Simulation summary

| crystal | case | method | remark | result |
|---|---|---|---|---|
| Zn_Hf point defect close to the interface of amorphous HfO2 on amorphous InGa3Zn2O8 | 2.5 Å from interface 2 in a-HfO2, coordinated by 6 O | r2SCAN | one site in one model; the glass itself may hold the carrier; includes a wider rearrangement of the stack; involves a charge at which the stack's own anions bond to each other; not converged with the cell's size; the same calculation in HSE06 missed its lab check | +2/0 trap level above the valence band edge of amorphous InGa3Zn2O8 0.29 eV; 0/-2 trap level above the valence band edge of amorphous InGa3Zn2O8 0.81 eV |
| interstitial Ga near the interface of amorphous Al2O3 on amorphous InGa3Zn2O8 | 6.8 Å into the amorphous InGa3Zn2O8 from interface 1, bonded to 4 O at charge +3, bonded to 1 In + 3 O at charge +1 | TASK | one site in one model; the glass itself may hold the carrier; not converged with the cell's size; the same calculation in HSE06 missed its lab check | +3/+1 trap level above the valence band edge of amorphous InGa3Zn2O8 2.39 eV |